DFT results

Calculations on YIn3Sb2Te6 (Cm) with r2SCAN yield a volume of 34.7 Å³ per atom.